Computed values

Crystal; System; Functional; Remark; Result
gaseous Mo(NH2)2⁻; anion of: diamidomolybdenum; ωB97M-V//ωB97X-D3(BJ); -; ground-state 2S + 1 value 4
gaseous Mo(PF3)3⁺; cation of: tris(trifluorophosphine)molybdenum; ωB97M-V//ωB97X-D3(BJ); -; ground-state 2S + 1 value 2
gaseous Fe(allyl)2; -; ωB97M-V//PBE0-D3(BJ); -; spin multiplicity of the lowest-energy spin state 3
gaseous ZrH2F⁻; anion of: fluorodihydridozirconium; ωB97M-V//ωB97X-D3(BJ); a ground state's spin is unsure; ground-state 2S + 1 value 3
gaseous Zn(NHMe)⁺; cation of: (methylamido)zinc; ωB97M-V//ωB97X-D3(BJ); "a ground state's spin is unsure; the ion is at best metastable"; ground-state 2S + 1 value 1
gaseous Fe(C4H6)(CO)2; name: (butadiene)dicarbonyliron; ωB97M-V//ωB97X-D3(BJ); a ground state's spin is unsure; ground-state 2S + 1 value 3
gaseous Cr(CO)5(PH3); -; ωB97M-V//PBE0-D3(BJ); -; spin multiplicity of the lowest-energy spin state 1
gaseous HfBr⁺; cation of: hafnium monobromide; ωB97M-V//ωB97X-D3(BJ); spin-contaminated; ground-state 2S + 1 value 1
gaseous TaMeCl⁻; anion of: chloro(methyl)tantalum; ωB97M-V//ωB97X-D3(BJ); a ground state's spin is unsure; ground-state 2S + 1 value 3
gaseous SiHBrI⁺; cation of: bromoiodosilyl radical; ωB97M-V//ωB97X-D3(BJ); -; ground-state 2S + 1 value 1
gaseous RhCl(CO)2⁺; cation of: dicarbonylchlororhodium; ωB97M-V//ωB97X-D3(BJ); -; ground-state 2S + 1 value 2
gaseous Ir(CNMe)⁺; cation of: (methyl isocyanide)iridium; ωB97M-V//ωB97X-D3(BJ); -; ground-state 2S + 1 value 3
gaseous SiBr; -; ωB97M-V//PBE0-D3(BJ); -; spin multiplicity of the lowest-energy spin state 2
gaseous FeCp(NH2); name: amido(cyclopentadienyl)iron; ωB97M-V//ωB97X-D3(BJ); -; ground-state 2S + 1 value 5
gaseous BS⁺; cation of: boron monosulfide; ωB97M-V//ωB97X-D3(BJ); -; ground-state 2S + 1 value 3
gaseous Bi(SH); name: (sulfanyl)bismuth; ωB97M-V//ωB97X-D3(BJ); -; ground-state 2S + 1 value 3